- NbSbO4 (Pnna), holes: HSE06 + spin-orbit coupling Seebeck coefficient α for a doping density of 1e+18/cm³ at 300 K 666 μV K⁻¹, Seebeck coefficient α for a doping density of 1e+19/cm³ at 300 K 467 μV K⁻¹, Seebeck coefficient α for a doping density of 1e+20/cm³ at 300 K 269 μV K⁻¹, Seebeck coefficient α for a doping density of 1e+21/cm³ at 300 K 86 μV K⁻¹
- Y2MgTe4 (C2/m, no. 12), conduction electrons: HSE06 + spin-orbit coupling Seebeck coefficient α for a doping density of 1e+18/cm³ at 300 K -540 μV K⁻¹, Seebeck coefficient α for a doping density of 1e+19/cm³ at 300 K -347 μV K⁻¹, Seebeck coefficient α for a doping density of 1e+20/cm³ at 300 K -182 μV K⁻¹, Seebeck coefficient α for a doping density of 1e+21/cm³ at 300 K -53 μV K⁻¹
- CsNdS2 (R-3m, no. 166), conduction electrons: r2SCAN + spin-orbit coupling Seebeck coefficient α for a doping density of 1e+18/cm³ at 300 K -521 μV K⁻¹, Seebeck coefficient α for a doping density of 1e+19/cm³ at 300 K -325 μV K⁻¹, Seebeck coefficient α for a doping density of 1e+20/cm³ at 300 K -144 μV K⁻¹, Seebeck coefficient α for a doping density of 1e+21/cm³ at 300 K -38 μV K⁻¹
- AgTaWO6 (R3, no. 146), p-type transport: r2SCAN + spin-orbit coupling Seebeck coefficient α for a doping density of 1e+18/cm³ at 300 K 762 μV K⁻¹, Seebeck coefficient α for a doping density of 1e+19/cm³ at 300 K 564 μV K⁻¹, Seebeck coefficient α for a doping density of 1e+20/cm³ at 300 K 366 μV K⁻¹, Seebeck coefficient α for a doping density of 1e+21/cm³ at 300 K 172 μV K⁻¹
- scheelite-type barium tungstate, p-type transport: HSE06 + spin-orbit coupling Seebeck coefficient α for a doping density of 1e+18/cm³ at 300 K 730 μV K⁻¹, Seebeck coefficient α for a doping density of 1e+19/cm³ at 300 K 533 μV K⁻¹, Seebeck coefficient α for a doping density of 1e+20/cm³ at 300 K 340 μV K⁻¹, Seebeck coefficient α for a doping density of 1e+21/cm³ at 300 K 173 μV K⁻¹
- Bi2O2(SO4) (C2/c, no. 15), p-type transport: r2SCAN + spin-orbit coupling Seebeck coefficient α for a doping density of 1e+18/cm³ at 300 K 620 μV K⁻¹, Seebeck coefficient α for a doping density of 1e+19/cm³ at 300 K 422 μV K⁻¹, Seebeck coefficient α for a doping density of 1e+20/cm³ at 300 K 229 μV K⁻¹, Seebeck coefficient α for a doping density of 1e+21/cm³ at 300 K 67 μV K⁻¹
- CaZnGe (P-6m2, no. 187), conduction electrons: HSE06 + spin-orbit coupling Seebeck coefficient α for a doping density of 1e+18/cm³ at 300 K -13 μV K⁻¹, Seebeck coefficient α for a doping density of 1e+19/cm³ at 300 K -13 μV K⁻¹, Seebeck coefficient α for a doping density of 1e+20/cm³ at 300 K -13 μV K⁻¹, Seebeck coefficient α for a doping density of 1e+21/cm³ at 300 K -9 μV K⁻¹
- BaPt2S4 (P21/m, no. 11), p-type transport: HSE06 + spin-orbit coupling Seebeck coefficient α for a doping density of 1e+18/cm³ at 300 K 669 μV K⁻¹, Seebeck coefficient α for a doping density of 1e+19/cm³ at 300 K 470 μV K⁻¹, Seebeck coefficient α for a doping density of 1e+20/cm³ at 300 K 273 μV K⁻¹, Seebeck coefficient α for a doping density of 1e+21/cm³ at 300 K 88 μV K⁻¹
- talc-1A (Mg3Si4O10(OH)2), p-type transport: r2SCAN + spin-orbit coupling (remark: The holes are so heavy that they may hop rather than move in bands, which the calculation assumes) Seebeck coefficient α for a doping density of 1e+18/cm³ at 300 K 765 μV K⁻¹, Seebeck coefficient α for a doping density of 1e+19/cm³ at 300 K 567 μV K⁻¹, Seebeck coefficient α for a doping density of 1e+20/cm³ at 300 K 371 μV K⁻¹, Seebeck coefficient α for a doping density of 1e+21/cm³ at 300 K 186 μV K⁻¹
- Ba4Sn2O (P21/m), holes: HSE06 + spin-orbit coupling Seebeck coefficient α for a doping density of 1e+18/cm³ at 300 K -14 μV K⁻¹, Seebeck coefficient α for a doping density of 1e+19/cm³ at 300 K 1 μV K⁻¹, Seebeck coefficient α for a doping density of 1e+20/cm³ at 300 K 65 μV K⁻¹, Seebeck coefficient α for a doping density of 1e+21/cm³ at 300 K 9 μV K⁻¹
- AgCuGa2Se4 (I-4, no. 82), conduction electrons: r2SCAN + spin-orbit coupling (remark: The undoped crystal's own electrons and holes change the coefficient by 10 μV/K or more up to 10¹⁸ per cm³ at 900 K, and the second set's often at heavier doping and lower temperature too. Those values hang on the gap, and on giving electrons and holes the same relaxation time. r2SCAN usually makes a gap too narrow. HSE06 gives these bands a gap of 1.28 eV) Seebeck coefficient α for a doping density of 1e+18/cm³ at 300 K -188 μV K⁻¹, Seebeck coefficient α for a doping density of 1e+19/cm³ at 300 K -62 μV K⁻¹
- Ba3MoO6 (C2/m), holes: r2SCAN + spin-orbit coupling Seebeck coefficient α for a doping density of 1e+18/cm³ at 300 K 582 μV K⁻¹, Seebeck coefficient α for a doping density of 1e+19/cm³ at 300 K 384 μV K⁻¹, Seebeck coefficient α for a doping density of 1e+20/cm³ at 300 K 196 μV K⁻¹, Seebeck coefficient α for a doping density of 1e+21/cm³ at 300 K 75 μV K⁻¹
- Ba2SrCaSe4 (P2/m, no. 10), p-type transport: HSE06 + spin-orbit coupling Seebeck coefficient α for a doping density of 1e+18/cm³ at 300 K 489 μV K⁻¹, Seebeck coefficient α for a doping density of 1e+19/cm³ at 300 K 297 μV K⁻¹, Seebeck coefficient α for a doping density of 1e+20/cm³ at 300 K 134 μV K⁻¹, Seebeck coefficient α for a doping density of 1e+21/cm³ at 300 K 43 μV K⁻¹
- CdZnSi2As4 (I-4), electrons: HSE06 + spin-orbit coupling Seebeck coefficient α for a doping density of 1e+18/cm³ at 300 K -233 μV K⁻¹, Seebeck coefficient α for a doping density of 1e+19/cm³ at 300 K -127 μV K⁻¹, Seebeck coefficient α for a doping density of 1e+20/cm³ at 300 K -94 μV K⁻¹, Seebeck coefficient α for a doping density of 1e+21/cm³ at 300 K -43 μV K⁻¹
- holmium hydride oxide (HoHO) (F-43m, no. 216), conduction electrons: r2SCAN + spin-orbit coupling Seebeck coefficient α for a doping density of 1e+18/cm³ at 300 K -600 μV K⁻¹, Seebeck coefficient α for a doping density of 1e+19/cm³ at 300 K -402 μV K⁻¹, Seebeck coefficient α for a doping density of 1e+20/cm³ at 300 K -212 μV K⁻¹, Seebeck coefficient α for a doping density of 1e+21/cm³ at 300 K -74 μV K⁻¹
- germanium monoxide (GeO) (Pbcm, no. 57), p-type transport: HSE06 + spin-orbit coupling Seebeck coefficient α for a doping density of 1e+18/cm³ at 300 K 612 μV K⁻¹, Seebeck coefficient α for a doping density of 1e+19/cm³ at 300 K 414 μV K⁻¹, Seebeck coefficient α for a doping density of 1e+20/cm³ at 300 K 220 μV K⁻¹, Seebeck coefficient α for a doping density of 1e+21/cm³ at 300 K 61 μV K⁻¹
- Ba(NH3)(BH4)2 (Pnma, no. 62), p-type transport: r2SCAN + spin-orbit coupling (remark: The holes are so heavy that they may hop rather than move in bands, which the calculation assumes) Seebeck coefficient α for a doping density of 1e+18/cm³ at 300 K 768 μV K⁻¹, Seebeck coefficient α for a doping density of 1e+19/cm³ at 300 K 569 μV K⁻¹, Seebeck coefficient α for a doping density of 1e+20/cm³ at 300 K 371 μV K⁻¹, Seebeck coefficient α for a doping density of 1e+21/cm³ at 300 K 168 μV K⁻¹
- Hf3O3N2 (Cmc21, no. 36), p-type transport: HSE06 + spin-orbit coupling Seebeck coefficient α for a doping density of 1e+18/cm³ at 300 K 687 μV K⁻¹, Seebeck coefficient α for a doping density of 1e+19/cm³ at 300 K 489 μV K⁻¹, Seebeck coefficient α for a doping density of 1e+20/cm³ at 300 K 295 μV K⁻¹, Seebeck coefficient α for a doping density of 1e+21/cm³ at 300 K 122 μV K⁻¹
- IrSF (P3m1, no. 156), conduction electrons: HSE06 + spin-orbit coupling Seebeck coefficient α for a doping density of 1e+18/cm³ at 300 K -625 μV K⁻¹, Seebeck coefficient α for a doping density of 1e+19/cm³ at 300 K -428 μV K⁻¹, Seebeck coefficient α for a doping density of 1e+20/cm³ at 300 K -241 μV K⁻¹, Seebeck coefficient α for a doping density of 1e+21/cm³ at 300 K -106 μV K⁻¹
- BaTiN2 (P4/nmm, no. 129), p-type transport: r2SCAN + spin-orbit coupling (remark: The undoped crystal's own electrons and holes change the coefficient by 10 μV/K or more up to 10¹⁸ per cm³ at 900 K, and the second set's often at heavier doping and lower temperature too. Those values hang on the gap, and on giving electrons and holes the same relaxation time. r2SCAN usually makes a gap too narrow. HSE06 gives these bands a gap of 1.74 eV) Seebeck coefficient α for a doping density of 1e+18/cm³ at 300 K 671 μV K⁻¹, Seebeck coefficient α for a doping density of 1e+19/cm³ at 300 K 473 μV K⁻¹, Seebeck coefficient α for a doping density of 1e+20/cm³ at 300 K 275 μV K⁻¹, Seebeck coefficient α for a doping density of 1e+21/cm³ at 300 K 87 μV K⁻¹
- hexagonal zirconium monoxide, p-type transport: r2SCAN + spin-orbit coupling (remark: The undoped crystal's own electrons and holes change the coefficient by 10 μV/K or more up to 10²⁰ per cm³ at 300 K, up to 10²¹ at 600 K and up to 10²¹ at 900 K, and the second set's often at heavier doping and lower temperature too. Those values hang on the overlap, and on giving electrons and holes the same relaxation time. r2SCAN can close a real gap. HSE06 gives these bands no gap) Seebeck coefficient α for a doping density of 1e+18/cm³ at 300 K 9 μV K⁻¹, Seebeck coefficient α for a doping density of 1e+19/cm³ at 300 K 11 μV K⁻¹, Seebeck coefficient α for a doping density of 1e+20/cm³ at 300 K 21 μV K⁻¹, Seebeck coefficient α for a doping density of 1e+21/cm³ at 300 K 25 μV K⁻¹
- Hg2CdTe3 (Cc), electrons: HSE06 + spin-orbit coupling Seebeck coefficient α for a doping density of 1e+18/cm³ at 300 K -89 μV K⁻¹, Seebeck coefficient α for a doping density of 1e+19/cm³ at 300 K -35 μV K⁻¹
- HoCuGe (P63/mmc), electrons: hybrid DFT (HSE06) Seebeck coefficient α for a doping density of 1e+18/cm³ at 300 K -12 μV K⁻¹, Seebeck coefficient α for a doping density of 1e+19/cm³ at 300 K -12 μV K⁻¹, Seebeck coefficient α for a doping density of 1e+20/cm³ at 300 K -12 μV K⁻¹, Seebeck coefficient α for a doping density of 1e+21/cm³ at 300 K -12 μV K⁻¹
- Mg2Al2Te2Se3 (P-3m1, no. 164), p-type transport: HSE06 + spin-orbit coupling Seebeck coefficient α for a doping density of 1e+18/cm³ at 300 K 462 μV K⁻¹, Seebeck coefficient α for a doping density of 1e+19/cm³ at 300 K 268 μV K⁻¹, Seebeck coefficient α for a doping density of 1e+20/cm³ at 300 K 115 μV K⁻¹, Seebeck coefficient α for a doping density of 1e+21/cm³ at 300 K 64 μV K⁻¹